First-principles data

Formula; Case; Method; Remark; Core-level Zn 2p binding-energy shift (relative to its element's mean in the defect-free film) [eV]
amorphous InGaZnO4 of low density (4.75 g/cm³); "Zn atom (neighbours O at 1.92 and 1.94 Å; H at 1.53 Å; nearest metal Zn at 2.87 Å; 1.53 Å from the defect) at an O vacancy holding one H (charge -1; as H on metal; the missing O was bonded to 2 In and 1 Zn; nearest metals In at 1.4 Å, In at 2.4 Å, Zn at 2.6 Å, Ga at 3.1 Å and In at 3.7 Å)"; r2SCAN ΔSCF; "not checked against measurements; a learned potential made the glass; metals trap two of the electrons, and in HSE06 such forms are almost never as stable as charge +1; without the cell's charged background, about 0.2 eV higher per unit of positive charge"; -0.75
amorphous In-Ga-Zn oxide (In:Ga:Zn = 1:1:4); "Zn atom (with a share of the trapped electrons; neighbours O at 1.91, 1.92, 1.97 and 2.17 Å; nearest metal Zn at 2.74 Å; 2.82 Å from the defect) at an O vacancy (charge 0; the missing O was bonded to 4 Zn; nearest metals Zn at 1.5 Å, Zn at 1.8 Å, Zn at 1.9 Å, Zn at 2.8 Å and Zn at 3.3 Å)"; HSE06 ΔSCF on r2SCAN geometries; "not checked against measurements; a learned potential made the glass"; 0.15